According to DD-PBE0 on HSE06 geometries, W on Zr's site in monoclinic ZrO2 [P21/c] (charge +1, spin 1/2, about C1 symmetry) has a net spin magnetization summed over all O sites of 0.21 electrons, a net spin magnetization summed over all W sites of 0.75 electrons and a net spin magnetization summed over all Zr sites of 0.04 electrons. At the HSE06 on r2SCAN geometries level, a Zn atom (bonded to 6 O; 3.24 Å from the defect) at an O vacancy holding one H (charge +1; as H on metal; the missing O was bonded to 1 In and 2 Ga; nearest metals Ga at 1.7 Å, Ga at 2.2 Å, In at 2.3 Å, In at 3.0 Å and Zn at 3.4 Å) in amorphous In-Ga-Zn-O (In:Ga:Zn = 2:1:1) (remark: such values missed their lab check; a learned potential made the glass) shows a ⁶⁷Zn quadrupole coupling constant (C_Q) of 9.1 MHz. At the HISS level, chlorine substituting for oxygen in amorphous indium zinc oxide with In:Zn = 1:3 (on a fourfold-coordinated O site with Zn (1.98, 2.03, 2.04 Å) and In (2.06 Å) neighbors in the pristine host) (remark: a learned potential made the glass; not checked against measurements; one site in one model) shows a Fermi level, counted upwards from the conduction band minimum, at which the ion takes two electrons and parts into a neutral O vacancy and a distant ion (charge +1) of 0.23 eV. At the HSE06 level, a H interstitial neighboring Al replacing Si in 3C-silicon carbide [No. 216] (lowest-energy configuration for each charge state) (remark: not checked against measurements) shows a relaxation volume in charge state 0 of 5.9 Å³, a minimum dE_f/dε over defect orientations for biaxial tensile strain in the (001) plane, charge state 0 of -132 meV/%, a largest (most positive or least negative) strain derivative of the formation energy among defect orientations, (001) biaxial tension, q = 0 of -79 meV/%, a strain derivative of the defect formation energy for uniaxial stress along [110] (tensile strain positive), charge state 0, minimum over defect orientations of -90 meV/% and a strain derivative of the defect formation energy for uniaxial stress along [110] (tensile strain positive), charge state 0, maximum over defect orientations of -18 meV/%. At the ωB97X-D3(BJ) level, the reactant complex of the gas-phase abstraction Ni(EtCp)2 + OH → Ni(cyclo[C(CH2CH2)CHCHCHCH])(EtCp) + H2O (doublet) shows a molar entropy at 298 K and 1 bar referenced to the isolated reactants of -159.9 J/(mol K), a r(Ni–O) for the extra bond linking the two reactants of 1.79 Å, a Mayer bond order of the additional Ni–O bond between the two reactants of 1.07, a Hirshfeld group charge Q of the atoms originating from the first reactant of 0.24 e and a fragment spin population of reactant 1 of 0.90. At the PBEsol level, the band of the symmetric In-C stretch of CH3 bonded to In (one mode per cell) at the reacting site after the step O-H* + InMe3 → O-InMe2* + CH4 on hydroxylated m-HfO2(-111) (2.3 terminal OH and 2.3 μ-OH per nm²) (supercell cross-section 1.3 nm²) (remark: another conformer than in r2SCAN+rVV10; the product may have lower forms) shows a mean bond distance of the stretching bonds of 2.145 Å. According to HSE06, a F interstitial neighboring Hf replacing In in bixbyite indium(III) oxide (charge +1, spin 1/2, on the In site with 6 O at a mean 2.19 Å, about C1 symmetry, nucleus: O with 4 In at 2.13 to 2.23 Å, 2.62 Å from the atom with the most spin) (remark: a lower, rearranged state exists) has a Np↑ − Np↓ in the atom's PAW sphere of 0.062 electrons. According to r2SCAN, Pbcn HfO2 doped with La at a cation-site fraction of 6.25%, with O-site vacancy fractions of 1.56% compensating and 1.56% uncompensated (relaxed lattice parameters and positions (zero stress), one Hf30La2O62 SQS, no configurational averaging) (remark: not checked against measurements) has a smallest pseudocubic lattice constant of 4.950 Å, a bpc (apc ≤ bpc ≤ cpc) of 5.242 Å and a longest pseudocubic lattice constant of 5.736 Å. According to r2SCAN, Al-site Mn at a perfect 60° dislocation with Al core in cubic aluminum arsenide [No. 216] (Burgers vector 1/2⟨110⟩, line along ⟨110⟩, glide plane (111), core structure: glide set, with a 5/7 ring and a single period, one defect per 16.1 Å of line) (remark: this method missed its lab check in Si; includes the potential of a charged line, which depends on the cell) has a defect–dislocation binding energy at EF = EV + 0.4 eV, positive for attraction of 1.23 eV and a defect–dislocation binding energy at EF = EV + 1.21 eV, positive for attraction of 0.60 eV. At the PW6B95-D3(BJ)//ωB97X-D3(BJ) level, an intermediate of the gas-phase ligand exchange PtF6 + SiCl4 → PtClF5 + SiCl3F (triplet, whose only reacting bonds are the old Pt-F and the new Si-F) (remark: not checked against measurements; strong spin-orbit coupling is left out) shows a 298 K enthalpy referenced to the isolated reactants of -79.5 kJ/mol. According to r2SCAN, an In atom (bonded to 6 O at 2.05 to 2.30 Å) in amorphous In-Ga-Zn oxide (In:Ga:Zn = 2:3:1) (defect-free, quenched sample 4) (remark: such values missed their lab check, which had only other elements; a learned potential made the glass; the sign means little, as η is near 1) has a nuclear quadrupole interaction constant C_Q(¹¹⁵In) of -214 MHz and an electric field gradient asymmetry parameter of 0.90. According to PBEsol ΔSCF on r2SCAN+rVV10 geometries, a C atom (in C11H19O2; bonded to 3 H and C; one of 6 alike) of reacted 2,2,6,6-tetramethyl-3,5-heptanedione (enol) (split into C11H19O2 (on Mo) and H (on O)) on (110) surface of molybdenum with a 2×1 superstructure of oxygen in threefold hollows at half-monolayer coverage (surface concentration Γ = 0.55 nm⁻²) (remark: not checked against measurements; other products may be lower) has a core-level C 1s binding-energy shift (relative to C bonded to 3 H and C in gaseous Hthd, a mean over 6 such atoms, after adding the adsorbate-free surface's work function) of -0.42 eV. According to r2SCAN, tetragonal silica [No. 92] (low-cristobalite structure, pulled along [001], all other stress components zero) (remark: past the first instability in r2SCAN) has an ε_trans (⊥ load, ⊥ [100]) at ε_axial = +45% of -6.2 %, an ε_trans (⊥ load, ⊥ [100]) at ε_axial = +47.5% of -6.5 %, an ε_trans (⊥ load, ⊥ [100]) at ε_axial = +50% of -6.8 % and an ε_trans (⊥ load, ⊥ [100]) at ε_axial = +51.2% of -6.9 %. According to LAK on r2SCAN geometries, a hydroxyl's H at interstitial H (charge +1) in amorphous In-Ga-Zn-O (In:Ga:Zn = 4:1:1) (remark: such values missed their lab check, which had only other elements; a learned potential made the glass; some sites aren't minima in HSE06; some sites include a lasting rearrangement of the glass) has a site-averaged ²H NMR quadrupolar coupling magnitude C_Q (6 sites whose oxygen is bonded to 2 indium and 1 zinc neighbours) of 0.215 MHz and a ²H NQCC magnitude abs(C_Q), averaged over the 11 sites where its O is bonded to 3 In of 0.245 MHz. According to r2SCAN, a vacancy on the O sublattice neighboring Ga replacing Mg in B1 magnesium oxide (q = +1) (remark: such values missed their lab check) has an O 1s binding-energy shift from the defect-free crystal in the initial-state approximation (average of 4 atoms 2.4 Å from the defect center) of 0.74 eV, an initial-state O 1s core-level binding-energy shift relative to the perfect crystal (single atom 3.1 Å from the defect center, lower value of the 2 inequivalent sites at that distance) of 0.48 eV, an initial-state ΔEB(O 1s) w.r.t. perfect crystal (one atom at r = 3.1 Å from defect center, higher-valued of 2 site types at this r) of 0.63 eV and an O 1s binding-energy shift from the defect-free crystal in the initial-state approximation (average of 4 atoms 3.7 Å from the defect center) of 0.52 eV. According to PBEsol + harmonic transition-state theory on rescaled r2SCAN geometries and vibrations, F migration by the interstitial mechanism in WSi2 [I4/mmm] (in the fastest direction, within the (001) plane) (remark: not checked against measurements; most of the impurity would be trapped at vacancies, so a measured diffusivity would be lower) has a log₁₀[D(100 °C)/(m² s⁻¹)] of -10.3, a log₁₀[D(400 °C)/(m² s⁻¹)] of -8.8, a log₁₀[D(800 °C)/(m² s⁻¹)] of -8.1, an Arrhenius activation energy Ea of diffusion at 400 °C of 0.25 eV and a log₁₀[D₀/(m² s⁻¹)] at 400 °C of -6.9. At the transition-state theory on rev-vdW-DF2//r2SCAN+rVV10 level, the ligand transfer F* + SiCl4 → Cl* + SiFCl3, which hands Cl to a top Sc atom (originally bonded to 6 F) on ScF3(100) surface at a six-coordinate site (1.62 nm^2 surface supercell) (remark: r2SCAN+rVV10 missed its lab check on barriers; this method's largest rise lies between other states) shows a base-10 logarithm of the forward rate per unoccupied site in s⁻¹, from the gas at 1 Torr, 150 °C of 1.6, a base-10 logarithm of the forward rate per unoccupied site in s⁻¹, from the gas at 1 Torr, 250 °C of 1.4, a base-10 logarithm of the forward rate per unoccupied site in s⁻¹, from the gas at 1 Torr, 350 °C of 1.3, a log10 of the rate constant (s⁻¹) from the adsorbed state at 150 °C of 7.6, a log10 of the rate constant (s⁻¹) from the adsorbed state at 250 °C of 8.4 and a log10 of the rate constant (s⁻¹) from the adsorbed state at 350 °C of 8.9. At the LAK on r2SCAN geometries level, an O atom (bonded to 4 In; 2.10 Å from the defect) at an O vacancy (charge +2; the missing O was bonded to 4 In; nearest metals In at 2.3 Å, In at 2.7 Å, In at 2.7 Å, In at 2.8 Å and In at 3.4 Å) in amorphous oxide of In and Zn in the atomic ratio 5:1 (remark: such values missed their lab check; a learned potential made the glass) shows a ¹⁷O NMR quadrupolar coupling parameter C_Q of 2.31 MHz. According to PBEsol on HSE06 geometries, a C vacancy (charge +2; 3.8 Å into the 4H-SiC from the interface at the Si face (0001) of 4H-SiC; nearest its centre are Si at 2.0 Å, Si at 2.0 Å and Si at 2.0 Å) in a stack of SiO2 on polar 4H-SiC surfaces (remark: atoms' shifts narrowly missed their lab check; one small model of the interface) has a change in Si 2p binding energy on introducing the defect (initial-state model, 2-atom average for the lower-valued of 2 kinds of site 2.0 Å from the defect centre) of 1.36 eV, an initial-state ΔBE(Si 2p) due to the defect (single atom, higher ΔBE of 2 site types 2.0 Å from defect center) of 1.41 eV, a defect-induced Si 2p BE shift in the initial-state approximation (one atom, 2.2 Å from the defect center) of 1.32 eV, a mean defect-induced chemical shift of the carbon 1s binding energy (initial state, 2 atoms at 3.0 Å from the defect centre) of 1.03 eV, a change in C 1s binding energy on introducing the defect (initial-state model, 5-atom average for the lower-valued of 2 kinds of site 3.1 Å from the defect centre) of 1.02 eV and an initial-state contribution to the defect-induced C 1s binding-energy shift ΔEB, averaged over 3 atoms 3.1 Å from the defect center (algebraically higher of 2 distinct shifts at that distance) of 1.04 eV. According to PBEsol, the band of the less bonded N-H stretch of hydrogen-bonded NH2 bonded to Hf and Si (one mode per cell) at the reacting site before the step N-HfCl3* + NH3 → N-HfCl2(NH2)* + HCl (earlier: HfCl4 binds at N-H and loses Cl as HCl) on β-Si3N4(0001) with 6.0 NH2/nm² and 6.0 NH/nm² (supercell cross-section 1.5 nm²) (remark: not checked against measurements; rough, from few k-points) has a sum of the two in-plane components of the infrared intensity per cell of 34 km/mol. According to HSE06, Tc on Zn's site in wurtzite ZnO [P63mc] (charge +1, spin 2, about Cs symmetry, nucleus: Tc with 5 O at 2.05 to 2.19 Å, part of the defect and with the most spin) has a net unpaired spin inside the atomic Voronoi polyhedron of 3.255 electrons, a s-orbital spin population in the atom's PAW sphere of 0.016 electrons, a Np↑ − Np↓ in the atom's PAW sphere of 0.027 electrons, an integrated d spin density inside the atomic PAW sphere of 2.915 electrons and a f-electron spin density integrated over the atomic PAW sphere of 0.002 electrons. At the HSE06 on r2SCAN geometries level, Mg-substituted AlAs (F-43m, 3.12% Mg occupancy on the Al site, 6.8×10²⁰ cm⁻³) (periodic dopants in the neutral charge state, lattice vectors of the r2SCAN-relaxed undoped host, spin-orbit effects omitted) (remark: this method missed its lab check) shows a plasma effective mass of holes (undoped host, rigid bands, same carrier density) of 0.531 m_e and an unscreened free-carrier plasma energy from rigid emptying of the undoped host's valence bands to the same hole concentration of 1.33 eV. According to TASK on r2SCAN geometries, As-doped InGaZnO4 (R3m, 11.1% of Zn sites substituted, 1.4×10²¹ cm⁻³) (crystal with separate Ga and Zn layers, periodic neutral impurities, cell held at the host r2SCAN lattice, point group 1 at the dopant, SOC neglected) (remark: the same calculation in HSE06 missed its lab check; another form is close in energy, and other methods may prefer it) has a Moss–Burstein shift from rigid-band filling of the pure host to the same electron concentration of 1.265 eV, a Drude effective mass of the dopant-free host with as many conduction electrons, modelled with rigid bands of 0.476 m_e and a rigid-band unscreened plasma energy of the pristine host at equal electron density of 1.99 eV. At the transition-state theory on PBEsol level, a single adsorbed titanium atom on (111)-oriented platinum strained 3% in biaxial tension (remark: not checked against measurements; the prefactor is assumed, and may be tenfold off) shows a kex per path, adatom ↔ surface atom (T = 25 °C) of 0.018 s⁻¹, a kex per path, adatom ↔ surface atom (T = 100 °C) of 14 s⁻¹, a kex per path, adatom ↔ surface atom (T = 250 °C) of 28000 s⁻¹ and a kex per path, adatom ↔ surface atom (T = 400 °C) of 1.9e+06 s⁻¹.